Simulation summary

formula; space group; case; method; remark; result
MnPdP; P-62m; -; PBEsol; not the ground state; "electronic DOS in a window of about ±0.2 eV centered on the Fermi energy 0.711 states/eV per atom; spin polarization P close to the Fermi level -18.18 %; arithmetic mean of the Voigt and Reuss shear moduli 39.97 GPa; VRH Young's modulus 107.8 GPa; elastic modulus C11 181.0 GPa; elastic modulus C12 136.1 GPa"
Pb2HgSnTeSe3; Pm; -; mBEEF; -; electronic DOS in a window of about ±0.2 eV centered on the Fermi energy 0.104 states/eV per atom
YRh2B2C; I4/mmm; at 20 GPa; HSE12; -; electronic DOS in a window of about ±0.2 eV centered on the Fermi energy 0.190 states/eV per atom
LaZrPt2Ge2; P-3m1; -; r2SCAN; -; electronic DOS in a window of about ±0.2 eV centered on the Fermi energy 0.438 states/eV per atom
ScNbMnFe; P4_2/mmc; biaxial ε∥ = +4.5%, (001) plane; MS-PBEl; -; "electronic DOS in a window of about ±0.2 eV centered on the Fermi energy 0.581 states/eV per atom; spin polarization P close to the Fermi level -61.62 %; largest on-site spin moment 1.247 μ_B; strain energy 42.25 meV per atom; direction-averaged in-plane stress σip (positive for tension) 10.15 GPa"
Mg5Zr4; I4/mmm; +2% (110) biaxial strain, out-of-plane dimension fixed; r2SCAN+D3(BJ); -; "electronic DOS in a window of about ±0.2 eV centered on the Fermi energy 0.610 states/eV per atom; strain energy 7.647 meV per atom; direction-averaged in-plane stress σip (positive for tension) 2.647 GPa"
CoNi3SiGe; P-6m2; -; r2SCAN; -; electronic DOS in a window of about ±0.2 eV centered on the Fermi energy 0.630 states/eV per atom
Ta3TiC2Pb2; P3m1; -; HSEsol; -; electronic DOS in a window of about ±0.2 eV centered on the Fermi energy 0.322 states/eV per atom
Zr2S; P6_3/mmc; at 7.5 GPa; r2SCAN; -; electronic DOS in a window of about ±0.2 eV centered on the Fermi energy 0.376 states/eV per atom
Ti4PbC2Se; P-6m2; -; HSE06; -; electronic DOS in a window of about ±0.2 eV centered on the Fermi energy 0.387 states/eV per atom
Na2FeRuO6; R-3; -; r2SCAN+SOC; -; "electronic DOS in a window of about ±0.2 eV centered on the Fermi energy 0.448 states/eV per atom; largest on-site spin moment 2.781 μ_B; max. abs. orbital moment on a single atom 0.038 μ_B"
WRuCu; I4mm; -; PBEsol; -; "electronic DOS in a window of about ±0.2 eV centered on the Fermi energy 0.938 states/eV per atom; average vF 2.165 10⁵ m/s"
MnPt6In; P4/mmm; -; SCAN; -; "electronic DOS in a window of about ±0.2 eV centered on the Fermi energy 0.709 states/eV per atom; spin polarization P close to the Fermi level 19.57 %; largest on-site spin moment 3.997 μ_B"
Nb4Au3; P6/mmm; -; r2SCAN; -; "electronic DOS in a window of about ±0.2 eV centered on the Fermi energy 0.904 states/eV per atom; arithmetic mean of the Voigt and Reuss shear moduli 69.46 GPa; VRH Young's modulus 185.9 GPa; elastic modulus C11 279.0 GPa; elastic modulus C12 181.0 GPa; elastic modulus C13 117.5 GPa"
Cr2In2C; P6_3/mmc; -; PBEsol; -; "electronic DOS in a window of about ±0.2 eV centered on the Fermi energy 0.776 states/eV per atom; spin polarization P close to the Fermi level -6.70 %; largest on-site spin moment 0.254 μ_B"
HfTiNbSn; P4mm; biaxial ε∥ = -0.8%, (001) plane; PBEsol; -; "electronic DOS in a window of about ±0.2 eV centered on the Fermi energy 0.705 states/eV per atom; average vF 3.845 10⁵ m/s; strain energy 1.635 meV per atom; direction-averaged in-plane stress σip (positive for tension) -1.613 GPa"